Computed values

diamond cubic elemental silicon (No. 227), (Cᵢ + Oᵢ) complex, charge 0 / r2SCAN (remark: such values missed their lab check; one k-point can split like atoms by about 0.3 eV; the frozen core may make Si's shifts 10 to 20% too large) / initial-state Si 2p binding-energy shift from the perfect crystal (mean over 2 atoms 4.2 Å from the defect's centre, the lower in value of 2 sorts there) -0.28 eV / initial-state Si 2p binding-energy shift from the perfect crystal (mean over 2 atoms 4.2 Å from the defect's centre, the higher in value of 2 sorts there) -0.02 eV / initial-state Si 2p binding-energy shift from the perfect crystal (one atom 4.7 Å from the defect's centre) 0.28 eV
amorphous In-Ga-Zn oxide (In:Ga:Zn = 2:1:3), O atom (bonded to 2 In, 1 Ga and 1 Zn; 3.31 Å from the defect) at an O vacancy holding one H (charge +1; as H on metal; the missing O was bonded to 2 In and 1 Zn; nearest metals Zn at 1.8 Å, In at 2.0 Å, In at 2.3 Å, In at 3.3 Å and Zn at 3.5 Å) / LAK on r2SCAN geometries (remark: such values missed their lab check; a learned potential made the glass) / quadrupole coupling C_Q of ¹⁷O 3.56 MHz